{"compound": "alpha-quartz SiO2", "system": "Na-Mg pair (Na_i–Mg_Si), charge -1, atom: Na with 7 O at 2.14 to 2.74 Å and 1 Mg at 2.63 Å, part of the defect", "method": "HSE06 ΔSCF on r²SCAN geometries", "remark": "such values missed their lab check, which had only other elements", "Na 1s BE shift referenced to the Na_i defect with charge +1 [eV]": -2.58}